Computed values

| Compound | Symmetry | Method | Calculated band gap Eg [eV] |
|---|---|---|---|
| Pb8SSe3Te4 | R-3m | PBEsol | 0.4 |